crystal	system	functional	remark	result
wet-etch step in which HF in water breaks the Sc-O bond of the Sc$_{2}$O$_{3}$ cluster model Sc(OH)$_{2}$(H$_{2}$O)-OSc(OH)$_{2}$(H$_{2}$O)	microsolvated by 3 extra waters, 1 mol/L etchant, metal binds the entering ligand first	r2SCAN-D4/SMD//B3LYP-D4	this method missed its lab check; includes the metal's uptake of water; the metal may hold too few waters; forms with a further bridge, which can be much lower, were left out	reactant-complex free energy at 25 °C, referenced to the free reactants -75.9 kJ mol⁻¹; Gibbs free energy change at 25 °C from the separated reactants to transition state 1 (Sc-F bond-forming step) -47.0 kJ mol⁻¹; relative free energy ΔG of IM1 at 25 °C (bond still intact, new ligand other than water at the metal centre, separated reactants taken as zero) -116.8 kJ mol⁻¹; Gibbs free energy of TS2 (2 H transfers) relative to the separated reactants at 25 °C -85.4 kJ mol⁻¹; relative Gibbs energy ΔG of INT2 (bond uncleaved, incoming non-water group bound to the metal, 25 °C, separated reactants as zero) -81.0 kJ mol⁻¹; relative Gibbs energy of TS3 (Sc-O scission, 25 °C, separated reactants = 0) -68.4 kJ mol⁻¹
substitutional nitrogen impurity (N_O) in amorphous In-Ga-Zn-O of composition In:Ga:Zn = 1:1:4	O site originally coordinated by two Zn (1.97, 1.97 Å) and two In (2.08, 2.48 Å), Fermi level at the CBM, relative to ½N$_{2}$ and ½O$_{2}$	r2SCAN	a learned potential made the glass; not checked against measurements, and a related check on crystals missed; a single hole may be bound too weakly; one site in one model	defect formation energy, q = 0 4.68 eV
otherwise H-covered Si0.75Ge0.25(001)-2×1, strained to the lattice of Si (−1.0%)	reaction B2H6(g) → BH3* + BH3(g) (dissociative adsorption) at the two atoms of one dimer (bare Si and bare Si), 2.36 nm² cell	r2SCAN+rVV10	one random arrangement of the alloy	B-Si internuclear distance across the new bond in the optimized product structure 2.25 Å
amorphous TiO$_{2}$ with 4.1 OH per 100 Å² of surface	reaction C3H9OSi* + H2O → C3H10OSi + OH* at a full inhibitor layer of (dimethylamino)trimethylsilane (bound by SiMe3(NMe2) + H* → SiC3H9* + C2H7N; 3.4 per nm²), surface cell area 1.46 nm², p = 10 Pa	transition-state theory on optB88-vdW//r2SCAN+rVV10	r2SCAN+rVV10 missed its lab check on layers' densities and losses; one patch of a glass that a learned potential made	log10 of net reaction events per site per second at 150 °C, disregarding competing reactions -3.0; log10 of net reaction events per site per second at 250 °C, disregarding competing reactions -2.2; log10 of net reaction events per site per second at 350 °C, disregarding competing reactions -1.7; log10 of net reaction events per site per second at 450 °C, disregarding competing reactions -1.3